Relaxed structures from a DFT study of O on Se's site next to interstitial H in WSe2 (P63/mmc); 2H polytype, at the measured lattice

They can include metastable forms, forms that only their symmetry keeps from distorting, and reference structures, such as a clean host or a free molecule. Many lattices were held, and may come from another functional. Learned potentials proposed many of the starting structures, and made any amorphous part.

A supercell with the defect (1 H, 1 O, 47 Se and 24 W atoms, charge +1), relaxed in r2SCAN:
73
Lattice="-9.846 5.6846 0 -9.846 -5.6846 0 3.282 0 12.96" pbc="T T T"
Se -8.194 -4.739 1.566
Se -13.118 -1.898 1.565
Se -9.834 -1.897 1.565
Se -6.547 -1.895 1.569
Se -3.278 -1.894 1.57
Se -14.758 0.944 1.566
Se -11.478 0.944 1.565
Se -8.195 0.945 1.566
Se -4.912 0.935 1.569
Se -1.63 0.945 1.566
Se -9.835 3.788 1.566
Se -6.554 3.784 1.565
W -9.832 -3.791 3.231
W -6.55 -3.792 3.232
W -14.757 -0.951 3.231
W -4.912 -0.95 3.244
W -11.474 -0.95 3.23
W -8.191 -0.949 3.231
W -1.629 -0.949 3.231
W -13.116 1.891 3.231
W -9.834 1.892 3.23
W -6.552 1.891 3.231
W -3.269 1.891 3.23
W -8.191 4.735 3.231
Se -8.193 -4.74 4.897
Se -13.116 -1.898 4.896
Se -9.834 -1.896 4.897
Se -6.556 -1.901 4.902
Se -3.268 -1.901 4.9
Se -14.758 0.944 4.897
Se -11.476 0.943 4.897
Se -8.194 0.944 4.898
Se -4.911 0.949 4.901
Se -1.628 0.946 4.896
Se -9.833 3.788 4.895
Se -6.552 3.786 4.897
Se -1.648 -0.946 7.983
Se -9.869 -3.781 8.053
Se -6.575 -3.789 8.072
Se -4.932 -0.956 8.052
Se -14.778 -0.946 8.077
Se -11.494 -0.942 8.073
Se -8.214 -0.942 8.078
Se -13.147 1.906 8.053
Se -9.842 1.906 8.056
Se -6.571 1.896 8.074
Se -3.279 1.906 8.053
Se -8.214 4.724 8.055
W -8.234 -4.745 9.721
W -13.134 -1.9 9.74
W -9.857 -1.9 9.739
W -6.565 -1.89 9.739
W -3.261 -1.873 9.685
W -4.913 0.939 9.725
W -1.654 0.914 9.687
W -14.772 0.955 9.738
W -11.497 0.973 9.724
W -8.22 0.957 9.742
W -9.888 3.809 9.69
W -6.581 3.793 9.741
O -1.652 -0.944 10.835
Se -9.884 -3.827 11.388
Se -6.585 -3.794 11.394
Se -14.775 -0.944 11.404
Se -11.494 -0.93 11.397
Se -8.212 -0.946 11.404
Se -4.883 -0.949 11.39
Se -13.118 1.942 11.389
Se -9.877 1.943 11.391
Se -6.56 1.892 11.399
Se -3.262 1.858 11.391
Se -8.263 4.737 11.389
H -1.653 -0.943 11.808

A supercell with the defect (1 H, 1 O, 47 Se and 24 W atoms, charge +1), relaxed in HSE06:
73
Lattice="-9.846 5.6846 0 -9.846 -5.6846 0 3.282 0 12.96" pbc="T T T"
Se -8.19 -4.738 1.579
Se -13.115 -1.898 1.579
Se -9.83 -1.896 1.578
Se -6.544 -1.894 1.584
Se -3.275 -1.894 1.584
Se -14.755 0.946 1.579
Se -11.475 0.945 1.579
Se -8.191 0.945 1.579
Se -4.909 0.937 1.583
Se -1.627 0.946 1.579
Se -9.832 3.789 1.578
Se -6.551 3.786 1.579
W -9.83 -3.79 3.232
W -6.547 -3.791 3.233
W -14.754 -0.949 3.231
W -11.471 -0.949 3.231
W -8.189 -0.948 3.232
W -4.908 -0.949 3.245
W -1.626 -0.948 3.232
W -13.114 1.892 3.233
W -9.831 1.893 3.231
W -6.549 1.892 3.232
W -3.266 1.893 3.232
W -8.189 4.736 3.231
Se -8.19 -4.739 4.885
Se -13.113 -1.896 4.884
Se -9.831 -1.895 4.885
Se -6.554 -1.899 4.89
Se -3.264 -1.899 4.888
Se -14.755 0.944 4.886
Se -11.472 0.944 4.885
Se -8.191 0.946 4.885
Se -1.625 0.947 4.884
Se -4.909 0.95 4.89
Se -9.83 3.788 4.883
Se -6.549 3.787 4.885
Se -1.651 -0.946 7.995
Se -9.873 -3.784 8.066
Se -6.578 -3.79 8.083
Se -4.933 -0.957 8.064
Se -14.781 -0.948 8.088
Se -11.498 -0.943 8.084
Se -8.217 -0.943 8.087
Se -13.151 1.907 8.065
Se -9.844 1.907 8.068
Se -6.574 1.896 8.084
Se -3.281 1.904 8.068
Se -8.219 4.722 8.068
W -8.237 -4.746 9.722
W -13.137 -1.9 9.739
W -9.861 -1.901 9.738
W -6.568 -1.891 9.737
W -3.262 -1.873 9.687
W -4.916 0.938 9.725
W -1.656 0.91 9.689
W -14.776 0.954 9.737
W -11.5 0.971 9.723
W -8.222 0.956 9.74
W -9.893 3.809 9.692
W -6.583 3.792 9.74
O -1.655 -0.946 10.825
Se -9.885 -3.824 11.375
Se -6.587 -3.795 11.381
Se -4.891 -0.95 11.377
Se -14.778 -0.945 11.392
Se -11.497 -0.931 11.384
Se -8.215 -0.946 11.39
Se -13.123 1.937 11.374
Se -9.878 1.938 11.377
Se -6.563 1.891 11.386
Se -3.267 1.861 11.378
Se -8.261 4.736 11.376
H -1.657 -0.945 11.793

A supercell with the defect (1 H, 1 O, 47 Se and 24 W atoms, charge +1), relaxed in PBEsol:
73
Lattice="-9.846 5.6846 0 -9.846 -5.6846 0 3.282 0 12.96" pbc="T T T"
Se -8.192 -4.738 1.563
Se -13.116 -1.897 1.563
Se -9.832 -1.896 1.563
Se -6.545 -1.894 1.57
Se -3.276 -1.893 1.571
Se -14.756 0.946 1.564
Se -11.476 0.945 1.562
Se -8.192 0.945 1.563
Se -4.909 0.937 1.57
Se -1.628 0.945 1.563
Se -9.834 3.789 1.563
Se -6.552 3.785 1.562
W -9.83 -3.79 3.232
W -6.548 -3.791 3.234
W -14.755 -0.949 3.231
W -11.472 -0.949 3.231
W -8.189 -0.947 3.233
W -4.909 -0.949 3.248
W -1.626 -0.947 3.233
W -13.114 1.892 3.233
W -9.832 1.893 3.231
W -6.55 1.893 3.233
W -3.266 1.893 3.232
W -8.189 4.736 3.231
Se -8.192 -4.74 4.902
Se -13.114 -1.896 4.901
Se -9.832 -1.895 4.901
Se -6.555 -1.9 4.908
Se -3.265 -1.9 4.906
Se -14.756 0.944 4.902
Se -11.473 0.945 4.901
Se -8.193 0.946 4.902
Se -1.626 0.948 4.902
Se -4.909 0.951 4.906
Se -9.831 3.789 4.899
Se -6.55 3.788 4.901
Se -9.872 -3.783 8.049
Se -4.933 -0.957 8.049
Se -1.65 -0.947 7.974
Se -13.149 1.905 8.049
Se -6.577 -3.79 8.066
Se -14.78 -0.948 8.071
Se -11.497 -0.944 8.067
Se -8.216 -0.943 8.071
Se -9.843 1.905 8.052
Se -6.573 1.895 8.068
Se -3.281 1.905 8.051
Se -8.217 4.722 8.051
W -8.235 -4.746 9.719
W -13.136 -1.9 9.74
W -9.86 -1.9 9.738
W -6.569 -1.892 9.736
W -3.26 -1.872 9.686
W -4.916 0.938 9.724
W -1.657 0.909 9.688
W -14.777 0.953 9.737
W -11.499 0.97 9.722
W -8.22 0.955 9.741
W -9.893 3.809 9.691
W -6.582 3.791 9.74
O -1.654 -0.945 10.823
Se -9.885 -3.824 11.389
Se -6.588 -3.795 11.396
Se -4.891 -0.952 11.392
Se -14.777 -0.945 11.407
Se -11.495 -0.93 11.401
Se -8.213 -0.947 11.407
Se -13.124 1.937 11.39
Se -9.876 1.939 11.393
Se -6.561 1.89 11.403
Se -3.265 1.862 11.394
Se -8.26 4.736 11.39
H -1.655 -0.944 11.808

A supercell with the defect (1 H, 1 O, 47 Se and 24 W atoms, charge +1), relaxed in RPBE:
73
Lattice="-9.846 5.6846 0 -9.846 -5.6846 0 3.282 0 12.96" pbc="T T T"
Se -8.196 -4.738 1.541
Se -13.12 -1.896 1.541
Se -9.837 -1.896 1.541
Se -6.548 -1.893 1.544
Se -3.281 -1.892 1.544
Se -14.761 0.945 1.541
Se -11.48 0.944 1.542
Se -8.196 0.946 1.541
Se -4.914 0.937 1.543
Se -1.631 0.945 1.542
Se -9.838 3.788 1.541
Se -6.555 3.786 1.541
W -9.834 -3.79 3.231
W -6.552 -3.791 3.231
W -14.758 -0.949 3.23
W -11.476 -0.95 3.231
W -8.193 -0.948 3.23
W -4.913 -0.948 3.243
W -1.631 -0.949 3.23
W -13.119 1.893 3.23
W -9.835 1.893 3.229
W -6.553 1.891 3.23
W -3.271 1.893 3.23
W -8.193 4.736 3.229
Se -8.195 -4.74 4.92
Se -13.119 -1.897 4.92
Se -9.836 -1.895 4.921
Se -6.558 -1.899 4.924
Se -3.271 -1.899 4.923
Se -14.76 0.945 4.921
Se -11.478 0.945 4.92
Se -8.196 0.945 4.921
Se -4.914 0.95 4.925
Se -1.631 0.947 4.918
Se -9.835 3.788 4.918
Se -6.554 3.787 4.919
Se -9.867 -3.782 8.03
Se -6.573 -3.789 8.048
Se -4.93 -0.956 8.031
Se -11.493 -0.943 8.047
Se -1.647 -0.946 7.967
Se -13.144 1.904 8.029
Se -9.839 1.904 8.032
Se -6.569 1.896 8.049
Se -3.278 1.905 8.031
Se -8.212 4.723 8.03
Se -14.776 -0.948 8.05
Se -8.211 -0.942 8.051
W -8.231 -4.746 9.721
W -13.133 -1.9 9.739
W -9.855 -1.9 9.738
W -6.565 -1.891 9.738
W -3.263 -1.877 9.69
W -4.912 0.938 9.726
W -1.653 0.918 9.691
W -14.771 0.953 9.737
W -11.495 0.97 9.723
W -8.217 0.955 9.741
W -9.882 3.806 9.693
W -6.579 3.792 9.739
O -1.65 -0.945 10.86
Se -9.879 -3.822 11.41
Se -6.582 -3.795 11.417
Se -4.887 -0.952 11.415
Se -14.774 -0.945 11.426
Se -11.492 -0.931 11.419
Se -8.211 -0.946 11.428
Se -13.12 1.935 11.412
Se -9.871 1.939 11.415
Se -6.558 1.891 11.423
Se -3.262 1.863 11.416
Se -8.256 4.735 11.413
H -1.65 -0.944 11.837
